Computed values

tetragonal C24H20BRb [#121] was studied in r²SCAN, where its ordinary refractive index equals 1.656 and its index of refraction for c-polarized light equals 1.640.
hexagonal WMoSe4 [#187] was studied in r2SCAN and r2SCAN+rVV10, where its ordinary refractive index equals 3.897 and its index of refraction for c-polarized light equals 2.560.
Within r²SCAN, CuAlP2Se6 [R3] is found to have an ordinary refractive index of 3.066 and an index of refraction for c-polarized light of 2.237.
tetragonal AgGaGeSe4 [#82] was studied in r2SCAN and r2SCAN+rVV10, where its ordinary refractive index equals 2.774 and its index of refraction for c-polarized light equals 2.783.
orthorhombic Sb4Se3S3 [#26] was studied in r2SCAN and r2SCAN+rVV10, where its refractive index for polarisation parallel to the a-axis equals 4.070, its refractive index for polarisation parallel to the b-axis equals 3.865 and its index of refraction for c-polarized light equals 3.007.
Within r²SCAN, orthorhombic perovskite KNbO3 is found to have a refractive index for polarisation parallel to the a-axis of 2.302, a refractive index for polarisation parallel to the b-axis of 2.207 and an index of refraction for c-polarized light of 2.124. Experimentally, it has a refractive index of 2.33 (perovskite, single crystal, at 514 nm, in the basal plane, 298 K) and a refractive index of 2.1683 (single crystal, at 633 nm, along c).
Within r²SCAN, monoclinic MgGaAlTe2Se2 [#5] is found to have a n for E ∥ (θ = 68° from z, φ = 0° from x) of 2.485, a n for E ∥ (θ = 22° from z, φ = 180° from x) of 2.520 and a refractive index for polarisation parallel to the b-axis of 2.525.
Within r2SCAN and r2SCAN+rVV10, tetragonal AgGaSnSe4 [#82] is found to have an ordinary refractive index of 2.762 and an index of refraction for c-polarized light of 2.781.
La3SiO2N3 [Fmm2] was studied in r²SCAN, where its refractive index for polarisation parallel to the a-axis equals 2.535, its refractive index for polarisation parallel to the b-axis equals 2.502 and its index of refraction for c-polarized light equals 2.509.
monoclinic K2ZnBr4 [#4] was studied in r²SCAN, where its n for E ∥ (θ = 28° from z, φ = 180° from x) equals 1.671, its n for E ∥ (θ = 62° from z, φ = 0° from x) equals 1.673 and its refractive index for polarisation parallel to the b-axis equals 1.679.
triclinic Ca2La2MgTi3O12 [#1] was studied in r²SCAN, where its n for E ∥ (θ = 51° from z, φ = 70° from x) equals 2.237, its n for E ∥ (θ = 63° from z, φ = −176° from x) equals 2.250 and its n for E ∥ (θ = 51° from z, φ = −61° from x) equals 2.273.
Within r²SCAN, tetragonal Sr4Bi2O [#107] is found to have an ordinary refractive index of 2.882 and an index of refraction for c-polarized light of 2.773.
Within r2SCAN and r2SCAN+rVV10, tetragonal HgAl2Te4 [#82] is found to have an ordinary refractive index of 2.900 and an index of refraction for c-polarized light of 2.833.
orthorhombic Ca2MgCrN4 [#31] was studied in r²SCAN, where its refractive index for polarisation parallel to the a-axis equals 2.409, its refractive index for polarisation parallel to the b-axis equals 2.277 and its index of refraction for c-polarized light equals 2.306.
Within r²SCAN, trigonal CdZn4Te5 [#156] is found to have an ordinary refractive index of 2.745 and an index of refraction for c-polarized light of 2.788.
monoclinic C6H3KN2O4 [#9] was studied in r²SCAN, where its n for E ∥ (θ = 49° from z, φ = 180° from x) equals 1.422, its refractive index for polarisation parallel to the b-axis equals 1.670 and its n for E ∥ (θ = 41° from z, φ = 0° from x) equals 1.773.
Within r²SCAN, ordered inverse spinel Mg2TiO4 is found to have an ordinary refractive index of 1.938 and an index of refraction for c-polarized light of 1.965. In experiments on Mg2TiO4 (cubic, Fd-3m), the refractive index is 1.959 (at 589 nm).
Within r²SCAN, hexagonal WMo3S8 [#187] is found to have an ordinary refractive index of 3.785 and an index of refraction for c-polarized light of 2.385.
Within r²SCAN, orthorhombic AlTaO4 [#30] is found to have a refractive index for polarisation parallel to the a-axis of 2.055, a refractive index for polarisation parallel to the b-axis of 2.136 and an index of refraction for c-polarized light of 2.045.
orthorhombic La2CuSbS5 [#46] was studied in r²SCAN, where its refractive index for polarisation parallel to the a-axis equals 3.199, its refractive index for polarisation parallel to the b-axis equals 3.097 and its index of refraction for c-polarized light equals 3.057.
Within r²SCAN, triclinic Cu2InAlSeS3 [#1] is found to have a n for E ∥ (θ = 36° from z, φ = −33° from x) of 2.679, a n for E ∥ (θ = 82° from z, φ = −135° from x) of 2.697 and a n for E ∥ (θ = 55° from z, φ = 129° from x) of 2.720.
RbBeF3 [P212121] was studied in r²SCAN, where its refractive index for polarisation parallel to the a-axis equals 1.361, its refractive index for polarisation parallel to the b-axis equals 1.359 and its index of refraction for c-polarized light equals 1.356. Experiment gives RbBeF3 (phase not stated) a refractive index of 1.338 (at 589 nm).
rhombohedral Ag3VSe3S [#160] was studied in r2SCAN and r2SCAN+rVV10, where its ordinary refractive index equals 2.450 and its index of refraction for c-polarized light equals 2.503.
Within r²SCAN, tetragonal C24H20BCs [#121] is found to have an ordinary refractive index of 1.645 and an index of refraction for c-polarized light of 1.628.
Ga2SiTe [I-42d] was studied in r²SCAN, where its ordinary refractive index equals 3.506 and its index of refraction for c-polarized light equals 3.468.
triclinic RhSi3P2 [#1] was studied in r²SCAN, where its n for E ∥ (θ = 71° from z, φ = −176° from x) equals 3.930, its n for E ∥ (θ = 83° from z, φ = 92° from x) equals 4.109 and its n for E ∥ (θ = 21° from z, φ = −17° from x) equals 4.221.
triclinic GaPSeS3 [#1] was studied in r²SCAN, where its n for E ∥ (θ = 65° from z, φ = −105° from x) equals 2.308, its n for E ∥ (θ = 78° from z, φ = 159° from x) equals 2.317 and its n for E ∥ (θ = 28° from z, φ = 45° from x) equals 2.387.
KMgPO4·6H2O [Pmn21] was studied in r²SCAN, where its refractive index for polarisation parallel to the a-axis equals 1.494, its refractive index for polarisation parallel to the b-axis equals 1.496 and its index of refraction for c-polarized light equals 1.490.
orthorhombic SnGeSe2 [#26] was studied in r²SCAN, where its refractive index for polarisation parallel to the a-axis equals 3.868, its refractive index for polarisation parallel to the b-axis equals 3.663 and its index of refraction for c-polarized light equals 3.773.
Within r²SCAN, Zn2SnSiN4 [Pmn21] is found to have a refractive index for polarisation parallel to the a-axis of 2.381, a refractive index for polarisation parallel to the b-axis of 2.329 and an index of refraction for c-polarized light of 2.397.
hexagonal CaLa4Si3O13 [#173] was studied in r²SCAN, where its ordinary refractive index equals 1.887 and its index of refraction for c-polarized light equals 1.867. Experimentally, CaLa4Si3O13 (P63/m) has a refractive index of 1.857 (single crystal, in the basal plane, Nd-doped laser crystal) and a refractive index of 1.823 (single crystal, along c, Nd-doped laser crystal).
tetragonal Ca4P2Te [#122] was studied in r²SCAN, where its ordinary refractive index equals 2.755 and its index of refraction for c-polarized light equals 2.771.